Cu7Al2O10 [P-1], (012) surface | r2SCAN+U+rVV10 (remark: may be polar) | E_surf: 1.4 J/m²
Cu2Ti5O11 [P-1, #2] | DFT-r2SCAN | mean atomic volume: 13 Å^3/atom
PtTe [R-3m, #166] | r2SCAN+rVV10 | bulk modulus: 53 GPa
TiNi3Cu [P-3m1, #164] | DFT-r2SCAN | heat of formation: -0.3 eV atom⁻¹
Ni12Au2HgSn5 [Fmm2, #42] | r2SCAN+rVV10 | mean atomic volume: 14 Å^3/atom
Ba24In16P31Cl [P1] | DFT-r2SCAN | magnetization M: 0.0 Bohr magnetons per atom
PdPt3Sn4 [P-3m1, #164], (10-12) surface plane | DFT-r2SCAN | work function Φ: 4.6 eV
EuAg23MgRh7F48 [P1] | DFT-r2SCAN | bulk modulus: 63 GPa
Hf4AsTe7 [P3m1, #156], (0001) surface plane | DFT-r2SCAN | E_surf: 0.1 J/m²
Ni8Cu3Ga4Sn2Ge2 [P1, #1] | DFT-r2SCAN | shear modulus of elasticity: 62 GPa | modulus of elasticity: 163 GPa
lithium gallium telluride [Pna21, #33] | DFT-r2SCAN | ρ: 4.56 g/cm3 | E_compound − E_competing phases: -26 meV atom⁻¹ | cohesive energy Ec: 2.98 eV atom⁻¹
Li5RhPd4In6 [F-43m], (111) surface | DFT-r2SCAN (remark: on the Li3Rh side of (111), next to Rh) | r2SCAN E_act for surface dissociation of CH4 (gas-phase initial state): 0.82 eV | r2SCAN E_act for CH4_ads dissociation: 0.93 eV | TS energy for CH4 bond scission calculated with the r2SCAN meta-GGA: 0.82 eV | r2SCAN energy of CH4 fragments coadsorbed on neighboring sites: 0.59 eV
PbTiO4 [I41md, #109] | DFT-HSE06 | mean atomic volume: 12 Å^3/atom
2H-niobium disulphide | optB86b-vdW | heat of formation: -1.1 eV atom⁻¹; vs lab value: NbS2 (phase not stated): formation enthalpy = -356 kJ/mol (298.15 K)
H6Si4O5 [P321, #150] | r2SCAN+D4 | mean atomic volume: 16 Å^3/atom
Mg2Sc2Hf2O9 [P-3c1, #165], ion: Cu, by: interstitial, directions: 1 | HSE06 (on a learned potential's structures, which DFT didn't relax again where its forces were small, with any size correction from that potential's own relaxations, and in HSE06's lattice) | HSE06-calculated migration energy Em of Cu_i along the easiest route: 1.69 eV
Y4Rh3Pt9 [R-3, #148], B interstitial (B_i) | DFT-r2SCAN | B–host binding energy for a single guest atom: -0.41 eV | relaxation volume of one B interstitial: 13.6 Å^3 | change in the cell's net magnetic moment due to a single boron interstitial: 0.00 μ_B
ScNbN2 [P63/mmc, #194] | HSEsol | magnetization M: 0.0 Bohr magnetons per atom
icosahedral boron arsenide (B6As) | r2SCAN+rVV10 | mean atomic volume: 9 Å^3/atom
MgGe2SeCl4 [P3m1, #156] | DFT-r2SCAN | mean atomic volume: 26 Å^3/atom
SmIrSe3 [Pnma, #62] | DFT-r2SCAN | mean atomic volume: 22 Å^3/atom
Li2U3V2O15 [I41/amd, #141] | DFT-r2SCAN | magnetization M: 0.0 Bohr magnetons per atom
MoSn15Ge16Si31N [P1, #1] | DFT-r2SCAN | ρ: 4.32 g/cm3 | E_compound − E_competing phases: 207 meV atom⁻¹ | cohesive energy Ec: 4.01 eV atom⁻¹
La2Ru5Ga2 [R-3m] | DFT-r2SCAN | mean atomic volume: 18 Å^3/atom
LuIrAl4GeSi [R3m] | DFT-r2SCAN | heat of formation: -0.6 eV atom⁻¹
AgCdInSe3 [Cm, #8], H interstitial (H_i) | the study of a defect (r2SCAN+rVV10, against HSE06's band edges) | defect formation energy at mid-gap under the most favorable growth conditions: 1.15 eV
CaAs2 [P21/m, #11] | r2SCAN+rVV10 | bulk modulus: 53 GPa
TaIr3Au2 [P-3m1, #164] | DFT-r2SCAN | magnetization M: 0.0 Bohr magnetons per atom
Y7PuB16 [P6/mmm, #191] | DFT-r2SCAN | maximum atomic magnetic moment μ_max: 4.32 μ_B | μ0M: 0.00 T | absolute DOS spin polarization at EF: 0.00 % | lowest energy among non-FM spin configurations, referenced to FM: -5 meV per magnetic atom
Zn8In3Ga5O20 [P1] | DFT-r2SCAN | bulk modulus: 165 GPa
sodium teflate [P1, #1] | DFT-r2SCAN | shear modulus of elasticity: 9 GPa | modulus of elasticity: 22 GPa
ZrGeSi [Cmcm, #63], (0 2 1) surface plane | DFT-r2SCAN | work function Φ: 4.7 eV